First-principles data

[DFT-PBE] filled skutterudite LaFe₄P₁₂: magnetization M = 0.00 Bohr magnetons per atom
[DFT (r2SCAN)] rhombohedral intermetallic Zr₂TiNb₆Cu (#166): magnetization M = 0.00 Bohr magnetons per atom
[r2SCAN+rVV10] monoclinic sodium tin oxide Na₂Sn₃O₇ (#12): magnetization M = 0.00 Bohr magnetons per atom
[DFT (r2SCAN)] Ni3V2S6 (P-31m): magnetization M = 0.17 Bohr magnetons per atom
[DFT (r2SCAN)] monoclinic rubidium gadolinium oxide Rb₈Gd₂O₇ (#14): magnetization M = 0.00 Bohr magnetons per atom
[r2SCAN+rVV10] hexagonal HgO: magnetization M = 0.00 Bohr magnetons per atom
[r2SCAN+rVV10] tetragonal cesium rhenium chloride CsReCl₄ (#140): magnetization M = 0.00 Bohr magnetons per atom
[DFT (r2SCAN)] orthorhombic neptunium iron boride NpFeB₄ (#55) (remark: the magnetic order is undecided): magnetization M = 0.83 Bohr magnetons per atom
[r2SCAN+rVV10] Eu2CdBi2 (Cmc21) (remark: the magnetic order is undecided): magnetization M = 2.80 Bohr magnetons per atom
[DFT (r2SCAN)] tetragonal cerium thorium nitride CeThN₂ (#129): magnetization M = 0.20 Bohr magnetons per atom
[r2SCAN+U] tetragonal barium iron oxide Ba₂Fe₂O₅ (#139): magnetization M = 0.00 Bohr magnetons per atom
[DFT-PBE] orthorhombic intermetallic SrYPt₂ (#63): magnetization M = 0.00 Bohr magnetons per atom
[DFT-PBE] monoclinic cesium europium chloride Cs₃EuCl₆ (#14): magnetization M = 0.60 Bohr magnetons per atom
[r2SCAN+U] orthorhombic potassium cobalt oxide K₃CoO₄ (#62): magnetization M = 0.00 Bohr magnetons per atom
[DFT (r2SCAN)] trigonal lithium cerium arsenide Li₂CeAs₂ (#164): magnetization M = 0.00 Bohr magnetons per atom
[r2SCAN+rVV10] orthorhombic gold chloride AuCl (#63): magnetization M = 0.00 Bohr magnetons per atom